At the DD-RSH-CAM level, hafnium oxide (HfO<sub>2</sub>) [Pca2<sub>1</sub>] (-2% uniaxial strain along [010]) shows a theoretical band gap E<sub>g</sub> of 7.08 eV. In experiments on unstrained HfO2 (phase not stated), the band gap is 5.6 eV. According to PET-OMat-S (machine-learned potential), vanadium iridium silicide (VIrSi) [F-43m] has a B<sub>0</sub> of 176 GPa. According to HSE06+D3(BJ), As2OSeS [P1, no. 1] (-2.4% biaxial strain in the (010) plane) has a lowest q = 0 optical phonon frequency ν<sub>opt</sub> (minus sign if imaginary) of 56.84 cm-1. According to DFT-LDA, cesium potassium sulfide (Cs<sub>3</sub>KS<sub>2</sub>) [P-4m2] has an electron band mass of 0.34 m_e.